Simulation summary

Calculations on hcp Ru(10-10) roughened by 0.75 monolayer of its own atoms on random lattice sites (mean of 2 samples, cut with its top layer 0.78 Å above the next, 92 Å² surface cell) with LAK + Boltzmann transport (remark: the same calculation in r2SCAN missed its lab check) yield a surface diffuseness 1 − p (0 = fully specular) of 0.810, a thickness-normalized surface resistivity contribution, Δρ·t per surface, thick film, current-direction average of 5.47 μΩ cm nm, a dρ/d(1/t) per surface in the thick-film limit, J ∥ [1-210] of 7.47 μΩ cm nm and a dρ/d(1/t) per surface in the thick-film limit, J ∥ [0001] of 3.49 μΩ cm nm.